Calculated properties

CCSD(T)//ωB97X-D3(BJ) run on gaseous Sc(NH2)3, name: triamidoscandium (remark: not checked against measurements) finished: VIE = 9.10 eV, AIE = 8.47 eV
r²SCAN run on P42/nmc-phase ZrO₂ whose cation sites are 12.5% Nb and whose anion sites are 6.25% N, fully relaxed Zr₂₈Nb₄O₆₀N₄ supercell, one special quasi-random structure (remark: not checked against measurements) finished: shortest axis of the pseudocubic unit cell = 5.087 Å, middle pseudocubic lattice parameter = 5.093 Å, longest pseudocubic axis = 5.243 Å
ωB97M-V//ωB97X-D3(BJ) run on the gas-phase dissociation ZrCp(NMe2)3⁻ → ZrCp(NMe2)2 + NMe2⁻ (remark: not checked against measurements; the ion is at best metastable) finished: fragmentation energy at 0 K = 2.89 eV
ωB97X-D3(BJ) run on gaseous RhF⁻, quartet, anion of: rhodium monofluoride (remark: a ground state's spin is unsure) finished: distance between Rh and F = 2.069 Å
PBEsol ΔSCF on r²SCAN+rVV10 geometries run on hydroxylated (1̄11) face of monoclinic-phase HfO₂ bearing 2.3 terminal and 2.3 bridging OH groups per square nanometer, surface O atom (bonded to 2 Hf, and to Hf of the adsorbate; 0.6 Å below the adsorbate-free surface's top heavy atom) beside the adsorbed product of the step O-H* + O-Hf(MeCp)2(OMe)* → (O)2Hf(MeCp)2* + MeOH (earlier: Hf(MeCp)2Me(OMe) binds at O-H and loses Me as CH4), surface concentration Γ = 0.76 nm⁻² (remark: its lab check passed, but had no case like this; the product may have lower forms) finished: binding energy Eb of the oxygen 1s level with respect to the vacuum level of the surface without adsorbates (calibrated to one measured line) = 535.34 eV, O 1s chemical shift referenced to the substrate's own O 1s line = -0.01 eV
HSE06 on r²SCAN geometries run on amorphous InGaZnO4 of low density (4.75 g/cm³), O atom (bonded to 1 Ga and 2 Zn; 3.74 Å from the defect) at an O vacancy holding one H (charge +1; as H on metal; the missing O was bonded to 3 In; nearest metals In at 1.9 Å, In at 2.1 Å, In at 2.1 Å, Zn at 3.2 Å and Zn at 3.4 Å) (remark: such values missed their lab check; a learned potential made the glass) finished: ¹⁷O quadrupolar coupling constant C_Q = 4.75 MHz
HSE06-D3(BJ)//r²SCAN+rVV10 run on H-covered GaP(001)-2×2, reaction As2(g) → As2* (adsorption of a growth species), one H on each dimer, 1.18 nm² cell (remark: its k-points omit Γ, so the gap may be too wide) finished: theoretical gap of the thin slab with its surface states (before adsorption) = 2.46 eV, highest occupied level of the slab (before adsorption, relative to vacuum) = -5.35 eV, lowest unoccupied level of the slab (before adsorption, relative to vacuum) = -2.90 eV, theoretical gap of the thin slab with its surface states (with the molecule adsorbed) = 1.59 eV, highest occupied level of the slab (with the molecule adsorbed, relative to vacuum) = -5.25 eV, lowest unoccupied level of the slab (with the molecule adsorbed, relative to vacuum) = -3.66 eV
a collision-limit estimate on ωB97M-V//PBE0-D3(BJ) run on gas-phase reaction SbCl2(hmds) → SbCl2 + hmds, hmds: bis(trimethylsilyl)amido (remark: not checked against measurements) finished: common logarithm of an upper bound on the high-pressure-limit rate constant in s⁻¹ at 200 °C = -12.6, common logarithm of an upper bound on the high-pressure-limit rate constant in s⁻¹ at 300 °C = -6.7, common logarithm of an upper bound on the high-pressure-limit rate constant in s⁻¹ at 400 °C = -2.7